ScBiO2S (Cmcm) was studied in MACE-MPA-0 (machine-learned potential) (remark: doubtful: the cell and its end members may not have kept one structure), where its mixing enthalpy with respect to I4/mmm Bi₂O₂S and I4/mmm Sc₂O₂S equals 33.29 meV atom⁻¹.